First-principles data

Task: estimate the PET-MAD-S 1.6 (machine-learned potential) result for NbTi2RuN4 (space group P3m1).
Answer: elastic stiffness coefficient c44 171.2 GPa, ν_VRH 0.261, polycrystalline longitudinal sound velocity 8.012 km/s, isotropic aggregate VS 4.554 km/s and Debye temperature from elastic constants 698.2 K

Task: estimate the MACE-MPA-0 (machine-learned potential) result for Y2NiPtC (space group P4/mmm).
Answer: elastic stiffness coefficient c44 30.51 GPa, ν_VRH 0.322, polycrystalline longitudinal sound velocity 4.653 km/s, isotropic aggregate VS 2.383 km/s and Debye temperature from elastic constants 303.8 K

Task: estimate the MACE-MPA-0 (machine-learned potential) result for Ta4WRu3 (space group P4/mmm).
Answer: elastic stiffness coefficient c44 69.86 GPa and ν_VRH 0.380

Q: What does PET-MAD-S 1.6 (machine-learned potential) give for Ti4NbMo3C4 (space group R3m) (remark: doubtful: the cell is unstable against strain in DFT)?
A: The elastic stiffness coefficient c44 is 73.87 GPa, the ν_VRH is 0.317, the polycrystalline longitudinal sound velocity is 6.759 km/s, the isotropic aggregate VS is 3.498 km/s and the Debye temperature from elastic constants is 498.2 K.

Q: What does MACE-MPA-0 (machine-learned potential) give for TiZrWN3 (space group P-6)?
A: The elastic stiffness coefficient c44 is 75.64 GPa, the ν_VRH is 0.333, the polycrystalline longitudinal sound velocity is 6.873 km/s, the isotropic aggregate VS is 3.443 km/s and the Debye temperature from elastic constants is 525.4 K.

Task: estimate the PET-OMat-S (machine-learned potential) result for Ti2Pb (space group P63/mmc).
Answer: elastic stiffness coefficient c44 39.75 GPa, ν_VRH 0.315, polycrystalline longitudinal sound velocity 4.246 km/s, isotropic aggregate VS 2.206 km/s and Debye temperature from elastic constants 273.9 K

Task: estimate the PET-OMat-S (machine-learned potential) result for LiCuIn2Te4 (space group I-42m).
Answer: elastic stiffness coefficient c44 20.60 GPa, ν_VRH 0.300, polycrystalline longitudinal sound velocity 3.168 km/s, isotropic aggregate VS 1.693 km/s and Debye temperature from elastic constants 176.6 K

Task: estimate the MACE-MPA-0 (machine-learned potential) result for BaPt3Ni2 (space group P6/mmm).
Answer: elastic stiffness coefficient c44 60.26 GPa, ν_VRH 0.312, polycrystalline longitudinal sound velocity 4.007 km/s, isotropic aggregate VS 2.093 km/s and Debye temperature from elastic constants 265.8 K

Q: What does PET-OMAD-S (machine-learned potential) give for WTaSi2 (space group P-6m2)?
A: The elastic stiffness coefficient c44 is 190.5 GPa and the ν_VRH is 0.349.

Q: What does MACE-MPA-0 (machine-learned potential) give for LaAuSi (space group P63mc) (remark: doubtful)?
A: The elastic stiffness coefficient c44 is 35.56 GPa, the ν_VRH is 0.262, the polycrystalline longitudinal sound velocity is 3.699 km/s, the isotropic aggregate VS is 2.101 km/s and the Debye temperature from elastic constants is 242.6 K.

Q: What does MACE-MPA-0 (machine-learned potential) give for TaIrAuNi (space group I-4m2)?
A: The elastic stiffness coefficient c44 is 105.2 GPa, the ν_VRH is 0.335, the polycrystalline longitudinal sound velocity is 4.542 km/s, the isotropic aggregate VS is 2.262 km/s and the Debye temperature from elastic constants is 306.7 K.

Q: What does PET-MAD-S 1.6 (machine-learned potential) give for TaCu3 (space group Fm-3m)?
A: The elastic stiffness coefficient c44 is 93.97 GPa and the ν_VRH is 0.394.

Task: estimate the SevenNet-0 (machine-learned potential) result for SrCaAu2Sn2 (space group P-3m1).
Answer: elastic stiffness coefficient c44 12.55 GPa, ν_VRH 0.355, polycrystalline longitudinal sound velocity 2.990 km/s, isotropic aggregate VS 1.416 km/s and Debye temperature from elastic constants 159.3 K

Task: estimate the PET-OMAD-S (machine-learned potential) result for TaTiSi2P2 (space group P4mm).
Answer: elastic stiffness coefficient c44 91.97 GPa, ν_VRH 0.221, polycrystalline longitudinal sound velocity 6.759 km/s, isotropic aggregate VS 4.047 km/s and Debye temperature from elastic constants 545.9 K

Q: What does SevenNet-0 (machine-learned potential) give for MgCd2ZnSe4 (space group R3m)?
A: The elastic stiffness coefficient c44 is 13.97 GPa, the ν_VRH is 0.346, the polycrystalline longitudinal sound velocity is 3.819 km/s, the isotropic aggregate VS is 1.854 km/s and the Debye temperature from elastic constants is 205.3 K.

Q: What does PET-OMat-S (machine-learned potential) give for BaLiSi (space group P63/mmc) (remark: doubtful: it relaxed to a cell whose proportions differ from the given one's by over 8%)?
A: The elastic stiffness coefficient c44 is 13.38 GPa, the ν_VRH is 0.324, the polycrystalline longitudinal sound velocity is 3.538 km/s, the isotropic aggregate VS is 1.804 km/s and the Debye temperature from elastic constants is 196.7 K.